DFT results

1. Ge1 Te1, (100)-oriented slab, about 12 Å thick: hybrid DFT (HSE06) (remark: doubtful: this k-mesh is coarse for a metal) electron affinity 3.62 eV